orthorhombic RuTi3 in Immm, #71 by r²SCAN+SOC => density of states within about 0.2 eV of the Fermi energy 1.006 states/eV per atom, ⟨v_F⟩ 2.727 10⁵ m/s
β-nickel diarsenide by DFT-LDA => density of states within about 0.2 eV of the Fermi energy 0.403 states/eV per atom
orthorhombic Al2RhRu2Ti in Cmmm, #65 by DFT (PBEsol) => density of states within about 0.2 eV of the Fermi energy 0.415 states/eV per atom
cubic AgNi4Sc in F-43m, #216, lattice parameters set to NdNi4Ag values by PBEsol+SOC => density of states within about 0.2 eV of the Fermi energy 1.165 states/eV per atom
tetragonal CoNb2 in I4/mcm, #140 by HSE03 => density of states within about 0.2 eV of the Fermi energy 0.688 states/eV per atom
tetragonal Ga3PtLa in I4mm, #107 by DFT (r2SCAN) => density of states within about 0.2 eV of the Fermi energy 0.422 states/eV per atom, direction-averaged ω_p 4.676 eV, bare in-plane plasma frequency ω_p,ab 4.882 eV, ħω_p,c 4.236 eV, orientation-averaged ρλ product 14.97 10⁻¹⁶ Ω m², bulk resistivity × MFP, basal plane 13.76 10⁻¹⁶ Ω m²
hexagonal Ti4C2AsP in P-6m2, #187 by AM05 => density of states within about 0.2 eV of the Fermi energy 0.636 states/eV per atom
tetragonal Sn2Rh in I4/mcm, #140, (001) plane strained biaxially by +2%, remaining dimensions unchanged by TM => density of states within about 0.2 eV of the Fermi energy 0.397 states/eV per atom, strain-induced change in total energy 12.70 meV per atom, ⟨σ_∥⟩ (tension positive) 5.838 GPa
orthorhombic CoFeMn2Ba2P4 in C222, #21, at a pressure of 9 GPa by HLE17 => density of states within about 0.2 eV of the Fermi energy 0.633 states/eV per atom
ScW5 in Cmmm by DFT (r2SCAN) => density of states within about 0.2 eV of the Fermi energy 0.625 states/eV per atom, direction-averaged ω_p 4.939 eV, orientation-averaged ρλ product 11.37 10⁻¹⁶ Ω m²
Hf4CN in Cmmm by MS1 => density of states within about 0.2 eV of the Fermi energy 0.468 states/eV per atom
trigonal NbBrCl in P3m1, #156, lattice parameters set to VBrCl values by DFT-LDA (remark: doubtful: a missing or small moment may come from starting with too little spin, or none) => density of states within about 0.2 eV of the Fermi energy 0.777 states/eV per atom, ⟨v_F⟩ 4.126 10⁵ m/s
rhombohedral CuGePSe in R3m, #160 by DFT (PBEsol) => density of states within about 0.2 eV of the Fermi energy 0.179 states/eV per atom, ⟨v_F⟩ 4.164 10⁵ m/s
tetragonal GaZnAu2Sr in I-4m2, #119 by DFT (r2SCAN) => density of states within about 0.2 eV of the Fermi energy 0.436 states/eV per atom, direction-averaged ω_p 5.589 eV, bare in-plane plasma frequency ω_p,ab 6.247 eV, ħω_p,c 3.959 eV, orientation-averaged ρλ product 12.98 10⁻¹⁶ Ω m², bulk resistivity × MFP, basal plane 10.14 10⁻¹⁶ Ω m²
tetragonal AlCaSr2 in P4mm, #99 by DFT (r2SCAN) => density of states within about 0.2 eV of the Fermi energy 0.860 states/eV per atom, ⟨v_F⟩ 3.986 10⁵ m/s, direction-averaged ω_p 3.598 eV, bare in-plane plasma frequency ω_p,ab 3.421 eV, ħω_p,c 3.926 eV, orientation-averaged ρλ product 18.57 10⁻¹⁶ Ω m²
cubic AgCa2Si in Fm-3m, #225 by DFT (r2SCAN) => density of states within about 0.2 eV of the Fermi energy 0.398 states/eV per atom, ⟨v_F⟩ 5.475 10⁵ m/s, G_VRH 23.41 GPa, VRH Young's modulus 60.59 GPa, elastic constant C11 63.80 GPa, elastic constant C12 41.60 GPa
cubic PtRuHfSc in F-43m, #216, lattice parameters set to ScHfRuCo values by HISS+SOC => density of states within about 0.2 eV of the Fermi energy 0.547 states/eV per atom, ⟨v_F⟩ 5.247 10⁵ m/s
tetragonal Au2LaGe2 in I4/mmm, #139 by DFT (r2SCAN) => density of states within about 0.2 eV of the Fermi energy 0.275 states/eV per atom
TaTiSi in I4/mmm by HISS => density of states within about 0.2 eV of the Fermi energy 0.354 states/eV per atom
orthorhombic ZnPdHf4 in Cmmm, #65 by BLYP => density of states within about 0.2 eV of the Fermi energy 0.480 states/eV per atom
MnGa in Pm-3m by r²SCAN+rVV10 => density of states within about 0.2 eV of the Fermi energy 0.545 states/eV per atom, ⟨v_F⟩ 4.921 10⁵ m/s, DOS spin polarization near E_F -56.50 %, highest spin magnetic moment among all atomic sites 3.488 μB
rhombohedral GaV2C in R-3m, #166 by HSE12s => density of states within about 0.2 eV of the Fermi energy 0.492 states/eV per atom, ⟨v_F⟩ 3.959 10⁵ m/s
tetragonal Ni6SiSb in P4/mmm, #123 by hybrid DFT (HSE06) => density of states within about 0.2 eV of the Fermi energy 0.303 states/eV per atom, G_VRH 83.90 GPa, VRH Young's modulus 221.8 GPa, elastic constant C11 300.2 GPa, elastic constant C12 156.6 GPa, elastic constant C13 163.4 GPa
ZrRuPdSi2 in I-4m2 by LAK => density of states within about 0.2 eV of the Fermi energy 0.400 states/eV per atom